Simulation summary

compound & symmetry & case & theory & remark & result \\
\hline
diamond(100)-(2×1), with one H on each dimer atom, after adsorbing 1.0 O per nm² & - & reaction H2O(g) → O(surface) + H2(g), 1.01 nm² cell & RPBE//r2SCAN+rVV10 & r2SCAN+rVV10 missed its lab check on metals; a rebuilt layer, which a real surface needn't reach & mean reaction energy (from zero up to this coverage) 1.26 eV \\
β-Ga$_2$O$_3$ & C2/m & complex of sulfur at the oxygen position and sulfur at the oxygen position, charge +1, spin 1/2, on the O site with 3 Ga at a mean 1.91 Å and the O site with 3 Ga at a mean 1.91 Å, about Ci symmetry, nucleus: O with 3 Ga at 1.84 to 1.95 Å, 3.14 Å from the atom with the most spin, mean of 2 alike & DFT-HSE06 & this charge is never the stable one & net p spin on the atom (in its PAW sphere) 0.011 electrons \\